Calculated properties

## ordered PtSe0.25S0.75 (space group #115)
HSE06 + spin-orbit coupling results
intrinsic carrier concentration at 600 K: 9.3e+13 cm^-3

## Sr2ScGaO5 (space group Ima2), Ni on Sc's site, in the growth that favours it most
r2SCAN with HSE06 band edges results
energy of defect formation with the Fermi level at the gap centre: 0.01 eV

## rubidium dodecahydro-closo-dodecaborate (Rb2B12H12) (space group #202), at 300 K
DFT-r2SCAN results
phonon thermal conductivity: 0.88 W m⁻¹ K⁻¹
κ_lat without phonon-isotope scattering: 0.89 W m⁻¹ K⁻¹
lattice thermal conductivity at a grain size of 100 nm: 0.72 W m⁻¹ K⁻¹
thermal diffusivity due to phonons: 0.68 mm²/s
anharmonic phonon linewidth as a percentage of phonon frequency (weighted by heat capacity): 2.1

## Cu2ZnGeTeS3 (space group #8)
DFT-r2SCAN results
polaron mass for holes: 0.52 m₀

## Cs2CoPu3O12 (space group #2)
r2SCAN+U results
Co atomic magnetic moment μ(Co): 2.84 Bohr magnetons

## chalcopyrite Ga0.5Al0.5P, Al self-interstitial (Al(i))
r2SCAN with HSE06 band edges results
ZPL energy for electron capture by the +3 charge state: 1.41 eV
reorganization energy for electron capture by the q = +3 defect: 0.08 eV
Eem (radiative e⁻ capture, initial charge +3): 1.33 eV
luminescence band width at 300 K for capture of an electron by the defect with charge +3: 0.15 eV

## La2Pd3AuSn4 (space group P-4m2)
DFT-r2SCAN results
absolute value of eQV_zz/h at the gold nucleus: 89.5 MHz
highest nuclear quadrupole resonance frequency of gold: 44.7 MHz

## V3Si on AlGaAs2 (001)
r2SCAN with HSE06 band edges results
remark: this method failed a lab check: a barrier's change between two contacts on one III–V crystal; this method failed a lab check: a barrier's change between two nitrides or other such compounds on Si or Ge
Ec − EF at the interface: 0.91 eV
EF − Ev at the interface: 0.83 eV

## YF3 (101) (Pnma)/TlInSe2 (100) (I4/mcm) heterointerface
r2SCAN+rVV10 with HSE06 band edges results
remark: this method missed its lab check
electron barrier from TlInSe2 into YF3: 3.75 eV

## BiSbTe3 (space group P2/m), electrons
HSE06 + spin-orbit coupling results
900 K Seebeck coefficient when doped to 1e+18 carriers per cubic centimeter: 24 μV K⁻¹
900 K Seebeck coefficient when doped to 1e+19 carriers per cubic centimeter: -5 μV K⁻¹

## ScAu2Al2 (space group #139)
DFT-r2SCAN results
Vzz at the Au nucleus: -20.0 ×10²¹ V/m²
quadrupole asymmetry parameter for gold: 0.00

## CeCoOs (space group #74), 189Os Mössbauer spectrum
DFT-r2SCAN results
nuclear quadrupole coupling constant of osmium: -17.05 mm/s
Vzz at the Os nucleus: -23.9 ×10²¹ V/m²
quadrupole asymmetry parameter for osmium: 0.40

## La12Co6Si (space group #204)
DFT-r2SCAN results
mean spins by Hirshfeld partitioning (Co): 0.82 μB

## Ba2Au (space group #12), 197Au Mössbauer spectrum
r2SCAN+rVV10 results
quadrupole splitting ΔEQ of Au: -0.78 mm/s
Vzz at the Au nucleus: -7.19 ×10²¹ V/m²
quadrupole asymmetry parameter for gold: 0.42

## Ba2ZnN2 (space group #139), La at the Ba position (LaBa), in the growth that favours it most
r2SCAN with HSE06 band edges results
remark: further charges may be stable
formation energy (charge +1, Fermi level at VBM): -0.84 eV
formation energy (charge 0, Fermi level at VBM): 0.42 eV

## LaY2Au2Zn2Si4 (space group Immm), 197Au Mössbauer spectrum
DFT-r2SCAN results
quadrupole splitting ΔEQ of Au: -1.24 mm/s
Vzz at the Au nucleus: -11.3 ×10²¹ V/m²
quadrupole asymmetry parameter for gold: 0.43

## Sc6IrSe2 (space group P-62m), 193Ir Mössbauer spectrum
DFT-r2SCAN results
quadrupole splitting ΔEQ of Ir: 4.68 mm/s
Vzz at the Ir nucleus: 30.4 ×10²¹ V/m²
quadrupole asymmetry parameter for iridium: 0.00

## Ba3SrIr2O9 (space group #15)
DFT-r2SCAN results
Vzz at the Ir nucleus: 21.6 ×10²¹ V/m²
quadrupole asymmetry parameter for iridium: 0.16

## MgAl2TiO6 (space group #146), Nb at the Ti position (NbTi)
r2SCAN with HSE06 band edges results
remark: further charges may be stable
trap level Et − Ev (+/0): 4.44 eV
trap depth Ec − Et (+/0): 0.80 eV

## LaYSc (space group #129)
DFT-r2SCAN results
highest nuclear quadrupole resonance frequency of scandium: 1.85 MHz

## RbZn4(BO3)3 (space group #13), Mn at the Zn position (MnZn), site 4g at 0.21 0.33 0.56, in the growth that favours it most
r2SCAN with HSE06 band edges results
energy of defect formation with the Fermi level at the gap centre: 0.12 eV

## Y2MnNi2 (space group #71)
r2SCAN + spin-orbit coupling results
magnetocrystalline anisotropy constant: 0.30 MJ/m³
magnetocrystalline anisotropy energy: 0.18 meV per magnetic atom

## Lu3Au3Sb4 (space group #220)
DFT-r2SCAN results
absolute value of eQV_zz/h at the gold nucleus: 27.0 MHz
highest nuclear quadrupole resonance frequency of gold: 13.5 MHz

## In6Se7 (space group #11), electrons
HSE06 + spin-orbit coupling results
peak τ-scaled power factor σS²/τ at 600 K under the constraint abs(S) ≥ 100 μV K⁻¹: 17 ×10¹⁰ W/(m K² s)

## zinc metasilicate (ZnSiO3) (space group #72), holes
HSE06 + spin-orbit coupling results
remark: The holes are so heavy that they may hop rather than move in bands, which the calculation assumes
600 K Seebeck coefficient when doped to 1e+18 carriers per cubic centimeter: 883 μV K⁻¹
600 K Seebeck coefficient when doped to 1e+19 carriers per cubic centimeter: 684 μV K⁻¹
600 K Seebeck coefficient when doped to 1e+20 carriers per cubic centimeter: 486 μV K⁻¹
600 K Seebeck coefficient when doped to 1e+21 carriers per cubic centimeter: 288 μV K⁻¹

## KSbB2O6 (space group #9), at 300 K
DFT-r2SCAN results
phonon frequency below which 90% of the heat is carried for a grain size of 100 nm: 224 cm-1

## double perovskite Sr2NdTaO6, Nd vacancy defect (VNd)
r2SCAN with HSE06 band edges results
non-4f unpaired-electron count for net charge 0: 1

## bilayer with BiOBr on top of BiTeCl
r2SCAN+rVV10 with HSE06 band edges results
electron barrier from BiTeCl into BiOBr: 0.955 eV

## Ba8Au3Si43 (space group #155), 197Au Mössbauer spectrum
DFT-r2SCAN results
quadrupole splitting ΔEQ of Au: 0.24 mm/s
Vzz at the Au nucleus: 2.29 ×10²¹ V/m²
quadrupole asymmetry parameter for gold: 0.16

## Fe4Co8Ga3Si (space group #166)
r2SCAN + spin-orbit coupling results
local orbital moment on Si for spin quantisation along the c axis: -0.002 Bohr magnetons
orbital contribution to the Si magnetic moment with spins oriented along the a axis: -0.003 Bohr magnetons

## Cr2NiIr9 (space group #123)
r2SCAN + spin-orbit coupling results
magnetocrystalline anisotropy constant: -3.80 MJ/m³
magnetocrystalline anisotropy energy: -1.3 meV per magnetic atom

## PtAu2In4 (space group P-1)
DFT-r2SCAN results
Vzz at the Pt nucleus: -15.9 ×10²¹ V/m²
quadrupole asymmetry parameter for platinum: 0.55
Vzz at the Au nucleus: -27.1 ×10²¹ V/m²
quadrupole asymmetry parameter for gold: 0.05
absolute value of eQV_zz/h at the gold nucleus: 359 MHz
highest nuclear quadrupole resonance frequency of gold: 179 MHz